Computed values

[r2SCAN+U] TiNiBi₂O₆ in P2₁/c, monoclinic: mean Bader charge (Bi) = 1.98 e, mean Bader charge (Ni) = 1.34 e, mean Bader charge (Ti) = 2.35 e, mean Bader charge (O) = -1.28 e
[r2SCAN+rVV10] RbCmS₄ in P4/nbm, tetragonal: mean Bader charge (Rb) = 0.82 e, mean Bader charge (Cm) = 1.82 e, mean Bader charge (S) = -0.66 e